MgSeTe3Zn3 [Amm2, No. 38] by DFT-r2SCAN => formation energy -0.70 eV per atom
Ge4N8SiZr [R3m, No. 160] by SCAN+rVV10 => volume 10.3 Å³ per atom
In2GaTeSe2 [P3m1], +0.8% uniaxial strain along [11-20] by rVV10 => volume 31.1 Å³ per atom
GeSe2 [P41212] by AM05 => theoretical band gap 1.10 eV; vs lab value: GeSe2 (amorphous): optical gap 2.18 eV (298 K, Tauc gap)
Mg4O5Zn [I4/mmm, No. 139] by PET-OMat-S+D3(BJ) (machine-learned potential) (remark: without LO-TO splitting) => highest zone-center phonon 635 cm⁻¹
AgSbSr2 [R-3m, No. 166] by DFT-r2SCAN => formation energy -0.81 eV per atom
BaFGeSc [P4/nmm, No. 129], +2% biaxial strain in the (110) plane by DFT-PBEsol => lowest optical phonon at the zone centre (negative if imaginary) 45.86 cm⁻¹
Cl3FRbSb [P1, No. 1] by DFT-HSE06 => volume 33.2 Å³ per atom
BaSr3N4Cl2 [P1] by r²SCAN+D3(BJ)-ATM => volume 20.5 Å³ per atom
AuCa2Cu3 [Cm, No. 8] by DFT-r2SCAN => density 6.756 g/cm³, mean distance to the nearest neighbour 2.672 Å, lattice constant a 10.27 Å, lattice constant b 4.365 Å, lattice constant c 7.059 Å, β of the conventional cell 133.4 °
ILi6O5P [F-43m, No. 216], on the lattice of Li6PO5Br by DSH => theoretical band gap 8.71 eV
Al3NiRu2 [P4/mmm, No. 123] by DFT (LDA) (remark: without LO-TO splitting) => highest zone-center phonon 374 cm⁻¹
ZrSnSi2CGe3 [Cm] by DFT-HSE06 => lowest optical phonon at the zone centre (negative if imaginary) 52.54 cm⁻¹
CaPdRuGe2 [I-4m2] by DFT-HSE06 => density of states within about 0.2 eV of the Fermi level 0.239 states/eV per atom, shear modulus (Hill average) 64.49 GPa, Young's modulus (Hill average) 162.2 GPa, elastic constant C11 202.1 GPa, elastic constant C12 80.62 GPa, elastic constant C13 67.49 GPa
AsO4Sb [I41md, No. 109] by BLYP+U => electron effective mass 0.70 electron masses
CaCdF6Rb2 [Fm-3m, No. 225] by DFT-r2SCAN => formation energy -3.22 eV per atom
LiAg2SbS4 [I-4] by PET-OMat-S (machine-learned potential) => volume 23.8 Å³ per atom
Rb3AuI2 [I4/mmm] by PET-OMat-S (machine-learned potential) => bulk modulus 8 GPa
LaAuSb2 [P4/nmm] by DFT (LDA) (remark: doubtful) => density of states within about 0.2 eV of the Fermi level 0.278 states/eV per atom
BaIn2Te4 [P4/nbm] by PET-OMAD-S (machine-learned potential) => bulk modulus 22 GPa
Al3CuRu2 [P2/m, No. 10] by DFT-r2SCAN => volume 13.1 Å³ per atom
CdGa2O4 [Imma] by DFT-r2SCAN => hole mass (harmonic mean over directions) 1.224 m_e, highest zone-centre vibration of the computed cell 688.5 cm⁻¹
Fe3GaAl2 [P4/mmm] by DFT-r2SCAN (remark: doubtful: it relaxed to a cell whose proportions differ from the given one's by over 8%) => volume 12.6 Å³ per atom
4H-SiC [P63mc], +3% biaxial strain in the (10-10) plane, other dimensions held by DFT-r2SCAN => mean distance to the nearest neighbour 1.903 Å, shortest distance from Si to its first shell of neighbours 1.902 Å, longest distance from Si to its first shell of neighbours 1.947 Å